Simulation summary

HSE06 predicts that KTcS<sub>2</sub>O<sub>8</sub> (space group R-3) has a computed band gap of 2.4 eV.

r2SCAN predicts that PaLiNa<sub>2</sub>S<sub>4</sub> (space group P2/m) has a mean electron mass of 8.80 m_e.